Computed values

- amorphous Ga-Zn oxide (Ga:Zn = 5:1), O atom (bonded to 2 Ga and 1 Zn; 2.76 Å from the defect) at interstitial H (charge -1; as a hydroxyl; nearest metals Ga at 2.4 Å, Ga at 2.5 Å, Ga at 2.6 Å, Ga at 2.6 Å and Ga at 2.9 Å): r²SCAN (remark: not checked against measurements; a learned potential made the glass; metals trap two of the electrons; includes a lasting rearrangement of the glass; without the cell's charged background, about 0.2 eV higher per unit of positive charge; with the core hole its sign may differ) initial-state O 1s binding energy relative to the average for oxygen in the defect-free film -0.02 eV, initial-state O 1s core-level binding energy shift relative to the same atom in the defect-free structure -0.08 eV
- amorphous In-Ga-Zn oxide (In:Ga:Zn = 3:2:1), O atom (of a hydroxyl; neighbours Ga at 1.92 Å (which has 5 O), In at 2.21 Å (6 O); H at 0.968 Å; 0.97 Å from the defect) at interstitial H (charge -1; as a hydroxyl; nearest metals Ga at 2.4 Å, In at 2.8 Å, Zn at 2.9 Å, Zn at 3.0 Å and Ga at 3.6 Å): r²SCAN (remark: not checked against measurements; a learned potential made the glass; it may ionize in a larger cell; metals trap two of the electrons, and in HSE06 such forms are almost never as stable as charge +1; includes a lasting rearrangement of the glass; without the cell's charged background, about 0.2 eV higher per unit of positive charge; with the core hole its sign may differ) initial-state O 1s binding energy relative to the average for oxygen in the defect-free film 0.86 eV, initial-state O 1s core-level binding energy shift relative to the same atom in the defect-free structure 1.22 eV
- amorphous Ga2O3, O atom (bonded to 3 Ga; 2.88 Å from the defect) at an O vacancy (charge 0; the missing O was bonded to 3 Ga; nearest metals Ga at 1.7 Å, Ga at 1.7 Å, Ga at 2.1 Å, Ga at 3.1 Å and Ga at 3.2 Å): r²SCAN (remark: not checked against measurements; a learned potential made the glass; with the core hole its sign may differ) initial-state O 1s binding energy relative to the average for oxygen in the defect-free film -0.06 eV, initial-state O 1s core-level binding energy shift relative to the same atom in the defect-free structure -0.09 eV
- a-GaZnO (Ga:Zn = 1:1), O atom (bonded to 2 Ga and 1 Zn; 2.78 Å from the defect) at an O vacancy (charge +2; the missing O was bonded to 2 Ga and 1 Zn; nearest metals Zn at 1.6 Å, Ga at 2.2 Å, Ga at 2.6 Å, Zn at 3.2 Å and Ga at 3.3 Å): r²SCAN (remark: not checked against measurements; a learned potential made the glass; includes a lasting rearrangement of the glass; without the cell's charged background, about 0.2 eV higher per unit of positive charge; with the core hole its sign may differ) initial-state O 1s binding energy relative to the average for oxygen in the defect-free film -0.16 eV, initial-state O 1s core-level binding energy shift relative to the same atom in the defect-free structure 0.08 eV
- InGaZnO4 quenched into the amorphous state at 3 K ps⁻¹, O atom (bonded to 2 In and 1 Zn; 3.56 Å from the defect) at an O vacancy with one H 3.7 Å away (charge -1; as H on metal; the missing O was bonded to 1 In, 1 Ga and 2 Zn; the metals nearest to the vacant site are Ga at 1.2 Å, Ga at 1.7 Å, Ga at 2.8 Å, Zn at 3.0 Å and In at 3.3 Å): r²SCAN (remark: not checked against measurements; a learned potential made the glass; it may ionize in a larger cell; metals trap two of the electrons, and in HSE06 such forms are almost never as stable as charge +1; without the cell's charged background, about 0.2 eV higher per unit of positive charge; with the core hole its sign may differ) initial-state O 1s binding energy relative to the average for oxygen in the defect-free film -0.44 eV, initial-state O 1s core-level binding energy shift relative to the same atom in the defect-free structure -0.02 eV
- amorphous oxide with a metal composition of In:Ga:Zn = 1:1:2, O atom (of a hydroxyl; neighbours Zn at 1.94 Å (which has 4 O), Zn at 2.07 Å (4 O), In at 2.30 Å (6 O); H at 0.985 Å; 0.99 Å from the defect) at an O vacancy holding two H (charge +2; as one H on metal and a hydroxyl; the missing O was bonded to 2 In and 2 Zn; nearest metals Zn at 1.9 Å, In at 2.2 Å, In at 2.5 Å, Zn at 2.6 Å and Ga at 3.3 Å): r²SCAN (remark: not checked against measurements; a learned potential made the glass; without the cell's charged background, about 0.2 eV higher per unit of positive charge; with the core hole its sign may differ) initial-state O 1s binding energy relative to the average for oxygen in the defect-free film 0.95 eV, initial-state O 1s core-level binding energy shift relative to the same atom in the defect-free structure 1.86 eV
- a-InZnO (In:Zn = 1:1), O atom (bonded to 2 In and 1 Zn; to 3 In and 1 Zn without the defect; 3.70 Å from the defect) at an O vacancy with one H 3.6 Å away (charge -1; as H on metal; the missing O was bonded to 1 In and 3 Zn; the metals nearest to the vacant site are In at 2.0 Å, Zn at 2.1 Å, In at 2.4 Å, In at 2.6 Å and Zn at 3.1 Å): r²SCAN (remark: not checked against measurements; a learned potential made the glass; it may ionize in a larger cell; metals trap two of the electrons, and in HSE06 such forms are almost never as stable as charge +1; without the cell's charged background, about 0.2 eV higher per unit of positive charge; with the core hole its sign may differ) initial-state O 1s binding energy relative to the average for oxygen in the defect-free film 0.04 eV, initial-state O 1s core-level binding energy shift relative to the same atom in the defect-free structure -0.16 eV
- amorphous In-Ga oxide (In:Ga = 2:1), O atom (bonded to 3 In; 1.83 Å from the defect) at interstitial H (charge +1; as a hydroxyl; nearest metals In at 2.5 Å, In at 2.5 Å, In at 2.6 Å, In at 2.9 Å and Ga at 3.0 Å): r²SCAN (remark: not checked against measurements; a learned potential made the glass; without the cell's charged background, about 0.2 eV higher per unit of positive charge; with the core hole its sign may differ) initial-state O 1s binding energy relative to the average for oxygen in the defect-free film -0.23 eV, initial-state O 1s core-level binding energy shift relative to the same atom in the defect-free structure 0.35 eV
- a-InZnO (In:Zn = 1:5), O atom (bonded to 1 In and 3 Zn; 3.13 Å from the defect) at an O vacancy (charge 0; the missing O was bonded to 4 Zn; nearest metals Zn at 1.7 Å, Zn at 1.7 Å, Zn at 1.8 Å, Zn at 2.4 Å and Zn at 3.2 Å): r²SCAN (remark: not checked against measurements; a learned potential made the glass; with the core hole its sign may differ) initial-state O 1s binding energy relative to the average for oxygen in the defect-free film 0.06 eV, initial-state O 1s core-level binding energy shift relative to the same atom in the defect-free structure 0.14 eV
- amorphous In-Ga oxide (In:Ga = 1:5), O atom (of a hydroxyl; neighbours Ga at 1.87 Å (which has 4 O), Ga at 1.99 Å (5 O); H at 0.969 Å; 0.97 Å from the defect) at interstitial H (charge +1; as a hydroxyl; nearest metals Ga at 2.4 Å, Ga at 2.5 Å, Ga at 2.6 Å, Ga at 3.0 Å and Ga at 3.4 Å): r²SCAN (remark: not checked against measurements; a learned potential made the glass; without the cell's charged background, about 0.2 eV higher per unit of positive charge; with the core hole its sign may differ) initial-state O 1s binding energy relative to the average for oxygen in the defect-free film 1.08 eV, initial-state O 1s core-level binding energy shift relative to the same atom in the defect-free structure 1.21 eV
- a-InZnO (In:Zn = 2:1), O atom (bonded to 3 In and 1 Zn; 3.29 Å from the defect) at an O vacancy holding one H (charge +1; as H on metal; the missing O was bonded to 4 In; nearest metals In at 1.9 Å, In at 2.4 Å, In at 2.4 Å, In at 2.8 Å and Zn at 3.5 Å): r²SCAN (remark: not checked against measurements; a learned potential made the glass; without the cell's charged background, about 0.2 eV higher per unit of positive charge; with the core hole its sign may differ) initial-state O 1s binding energy relative to the average for oxygen in the defect-free film -0.29 eV, initial-state O 1s core-level binding energy shift relative to the same atom in the defect-free structure -0.06 eV
- amorphous oxide with a metal composition of In:Ga:Zn = 1:4:1, O atom (bonded to 2 Ga and 2 Zn; 2.92 Å from the defect) at an O vacancy holding two H (charge +2; as one H on metal and a hydroxyl; the missing O was bonded to 3 Ga and 1 Zn; nearest metals Ga at 1.8 Å, Ga at 2.0 Å, Ga at 2.4 Å, Zn at 2.7 Å and Ga at 3.5 Å): r²SCAN (remark: not checked against measurements; a learned potential made the glass; without the cell's charged background, about 0.2 eV higher per unit of positive charge; with the core hole its sign may differ) initial-state O 1s binding energy relative to the average for oxygen in the defect-free film -0.04 eV, initial-state O 1s core-level binding energy shift relative to the same atom in the defect-free structure -0.25 eV
- a-GaZnO (Ga:Zn = 1:2), O vacancy holding two H (charge +2): r²SCAN (remark: not checked against measurements; a learned potential made the glass; without the cell's charged background, about 0.2 eV higher per unit of positive charge; with the core hole its sign may differ; some sites include a lasting rearrangement of the glass) average over 7 defect sites of the mean initial-state O 1s core-level binding-energy shift of non-hydroxyl O atoms within 4 Å of the defect, relative to the same atoms without the defect 0.16 eV, initial-state O 1s core-level shift (CLS) in binding energy, averaged over non-OH O within a 4 Å radius of the defect versus the same atoms in the pristine host, lowest among 7 defect sites 0.07 eV, defect-induced change in the average initial-state 1s binding energy of the same non-hydroxyl oxygen atoms within 4 Å of the defect (maximum across 7 sites) 0.28 eV
- amorphous oxide with a metal composition of In:Ga:Zn = 1:2:1, O atom (bonded to 2 In, 1 Ga and 1 Zn; 3.15 Å from the defect) at interstitial H (charge +1; as a hydroxyl; nearest metals Ga at 2.4 Å, Ga at 2.8 Å, Ga at 2.8 Å, Zn at 2.8 Å and Ga at 2.9 Å): r²SCAN (remark: not checked against measurements; a learned potential made the glass; includes a lasting rearrangement of the glass; without the cell's charged background, about 0.2 eV higher per unit of positive charge; with the core hole its sign may differ) initial-state O 1s binding energy relative to the average for oxygen in the defect-free film 0.21 eV, initial-state O 1s core-level binding energy shift relative to the same atom in the defect-free structure 0.28 eV
- a-InZnO (In:Zn = 1:2), O atom (bonded to 4 Zn; 3.49 Å from the defect) at an O vacancy holding one H (charge +1; as H on metal; the missing O was bonded to 1 In and 3 Zn; nearest metals Zn at 1.9 Å, Zn at 1.9 Å, In at 2.4 Å, Zn at 2.8 Å and In at 3.0 Å): r²SCAN (remark: not checked against measurements; a learned potential made the glass; includes a lasting rearrangement of the glass; without the cell's charged background, about 0.2 eV higher per unit of positive charge; with the core hole its sign may differ) initial-state O 1s binding energy relative to the average for oxygen in the defect-free film -0.26 eV, initial-state O 1s core-level binding energy shift relative to the same atom in the defect-free structure -0.09 eV
- a-InZnO (In:Zn = 5:1), O atom (bonded to 4 In; 3.64 Å from the defect) at interstitial H (charge -1; as a hydroxyl; nearest metals Zn at 2.4 Å, In at 2.6 Å, In at 2.9 Å, In at 3.0 Å and In at 3.0 Å): r²SCAN (remark: not checked against measurements; a learned potential made the glass; the structure isn't a minimum in HSE06; it may ionize in a larger cell; metals trap two of the electrons, and in HSE06 such forms are almost never as stable as charge +1; includes a lasting rearrangement of the glass; without the cell's charged background, about 0.2 eV higher per unit of positive charge; with the core hole its sign may differ) initial-state O 1s binding energy relative to the average for oxygen in the defect-free film -0.04 eV, initial-state O 1s core-level binding energy shift relative to the same atom in the defect-free structure 0.16 eV
- a-InGaO (In:Ga = 1:2), O atom (bonded to 2 In and 2 Ga; to 1 In and 2 Ga without the defect; 2.49 Å from the defect) at an O vacancy holding one H (charge -1; as H on metal; the missing O was bonded to 2 In and 1 Ga; nearest metals In at 1.9 Å, In at 1.9 Å, Ga at 1.9 Å, In at 3.3 Å and Ga at 3.5 Å): r²SCAN (remark: not checked against measurements; a learned potential made the glass; metals trap two of the electrons, and in HSE06 such forms are almost never as stable as charge +1; without the cell's charged background, about 0.2 eV higher per unit of positive charge; with the core hole its sign may differ) initial-state O 1s binding energy relative to the average for oxygen in the defect-free film -0.47 eV, initial-state O 1s core-level binding energy shift relative to the same atom in the defect-free structure 0.20 eV
- a-GaZnO (Ga:Zn = 2:1), O atom (bonded to 2 Ga and 1 Zn; 2.82 Å from the defect) at interstitial H (charge -1; as H on metal; nearest metals Ga at 1.6 Å, Zn at 1.8 Å, Ga at 3.0 Å, Ga at 3.1 Å and Ga at 3.2 Å): r²SCAN (remark: not checked against measurements; a learned potential made the glass; usually not the lowest form at this charge; includes a lasting rearrangement of the glass; without the cell's charged background, about 0.2 eV higher per unit of positive charge; with the core hole its sign may differ) initial-state O 1s binding energy relative to the average for oxygen in the defect-free film 0.22 eV, initial-state O 1s core-level binding energy shift relative to the same atom in the defect-free structure 0.24 eV
- amorphous oxide with a metal composition of In:Ga:Zn = 5:1:6, O atom (bonded to 4 Zn; 3.93 Å from the defect) at interstitial H (charge -1; as H on metal; nearest metals In at 1.8 Å, Ga at 2.2 Å, Zn at 2.6 Å, Zn at 2.7 Å and Ga at 2.9 Å): r²SCAN (remark: not checked against measurements; a learned potential made the glass; usually not the lowest form at this charge; without the cell's charged background, about 0.2 eV higher per unit of positive charge; with the core hole its sign may differ) initial-state O 1s binding energy relative to the average for oxygen in the defect-free film 0.65 eV, initial-state O 1s core-level binding energy shift relative to the same atom in the defect-free structure -0.01 eV
- amorphous oxide with a metal composition of In:Ga:Zn = 2:3:1, O atom (bonded to 1 In and 2 Ga; 3.66 Å from the defect) at an O vacancy holding two H (charge 0; as two H on metals; the missing O was bonded to 1 In and 2 Ga; nearest metals In at 1.9 Å, Ga at 2.0 Å, Ga at 2.5 Å, Ga at 3.2 Å and Ga at 3.6 Å): r²SCAN (remark: not checked against measurements; a learned potential made the glass; includes a lasting rearrangement of the glass; with the core hole its sign may differ) initial-state O 1s binding energy relative to the average for oxygen in the defect-free film -0.14 eV, initial-state O 1s core-level binding energy shift relative to the same atom in the defect-free structure 0.16 eV
- a-GaZnO (Ga:Zn = 1:5), O atom (bonded to 2 Ga and 1 Zn; 3.84 Å from the defect) at interstitial H (charge -1; as a hydroxyl; nearest metals Zn at 2.5 Å, Zn at 2.5 Å, Zn at 3.3 Å, Zn at 3.4 Å and Zn at 3.6 Å): r²SCAN (remark: not checked against measurements; a learned potential made the glass; it may ionize in a larger cell; metals trap two of the electrons, and in HSE06 such forms are almost never as stable as charge +1; without the cell's charged background, about 0.2 eV higher per unit of positive charge; with the core hole its sign may differ) initial-state O 1s binding energy relative to the average for oxygen in the defect-free film 0.08 eV, initial-state O 1s core-level binding energy shift relative to the same atom in the defect-free structure -0.05 eV
- amorphous In-Ga-Zn oxide (In:Ga:Zn = 1:1:4), O atom (bonded to 4 Zn; 3.81 Å from the defect) at interstitial H (charge -1; as H on metal; nearest metals Zn at 1.6 Å, Zn at 1.8 Å, Zn at 2.7 Å, Zn at 3.0 Å and Ga at 3.1 Å): r²SCAN (remark: not checked against measurements; a learned potential made the glass; usually not the lowest form at this charge; without the cell's charged background, about 0.2 eV higher per unit of positive charge; with the core hole its sign may differ) initial-state O 1s binding energy relative to the average for oxygen in the defect-free film -0.46 eV, initial-state O 1s core-level binding energy shift relative to the same atom in the defect-free structure -0.20 eV
- amorphous oxide with a metal composition of In:Ga:Zn = 3:1:1, O atom (bonded to 2 In and 2 Zn; 2.41 Å from the defect) at an O vacancy with one H 2.8 Å away (charge -1; as H on metal; the missing O was bonded to 3 In; the metals nearest to the vacant site are In at 1.6 Å, In at 1.8 Å, In at 2.3 Å, In at 3.2 Å and Ga at 3.6 Å): r²SCAN (remark: not checked against measurements; a learned potential made the glass; it may ionize in a larger cell; metals trap two of the electrons, and in HSE06 such forms are almost never as stable as charge +1; without the cell's charged background, about 0.2 eV higher per unit of positive charge; with the core hole its sign may differ) initial-state O 1s binding energy relative to the average for oxygen in the defect-free film -0.52 eV, initial-state O 1s core-level binding energy shift relative to the same atom in the defect-free structure -0.27 eV
- amorphous oxide with a metal composition of In:Ga:Zn = 2:1:3, O atom (bonded to 2 In and 2 Zn; 3.80 Å from the defect) at interstitial H (charge -1; as H on metal; nearest metals Zn at 1.6 Å, Zn at 1.7 Å, Ga at 2.5 Å, Zn at 2.5 Å and Ga at 3.0 Å): r²SCAN (remark: not checked against measurements; a learned potential made the glass; usually not the lowest form at this charge; without the cell's charged background, about 0.2 eV higher per unit of positive charge; with the core hole its sign may differ) initial-state O 1s binding energy relative to the average for oxygen in the defect-free film -0.15 eV, initial-state O 1s core-level binding energy shift relative to the same atom in the defect-free structure 0.06 eV